Computed values

Calculations on splitting of chemisorbed TiI3 into adsorbed TiI2 and an iodine adatom on Si-terminated C54-type TiSi2(111) with harmonic transition-state theory on rev-vdW-DF2 (remark: this method missed its lab check on barriers) yield a log10(k1/s⁻¹), forward step, T = 200 °C of 9.0, a log10(k1/s⁻¹), forward step, T = 300 °C of 9.5, a log10(k1/s⁻¹), forward step, T = 400 °C of 9.9 and a 300 °C reverse rate constant per site at unit coverages, log10(k/s⁻¹) of 10.5.
With DFT-PBEsol, we obtain for an anatase TiO2 supercell of 8 formula units with 1 Ti replaced by In and 1 Li added interstitially (lowest arrangement found, stress-free, space group Cm, the ideal anatase cell's axes a ≤ b, single domain at 0 K and fixed strain) (remark: the same calculation in r2SCAN+rVV10 missed its lab check; a very soft mode makes the permittivity uncertain along one axis; functionals disagree over twofold along one direction; the cell is polar, so this may be a frozen ferroelectric's response) a smallest eigenvalue of the static dielectric tensor of 25.1, an intermediate principal static relative permittivity of 60.9 and a largest eigenvalue of the static dielectric tensor of 319.